Simulation summary

r2SCAN with the coupling to phonons gives tetragonal Sc2MgGa2 (P4/mbm) a Sommerfeld coefficient γ in r2SCAN, with any correction for spin-orbit coupling of 10.47 mJ/(mol K²).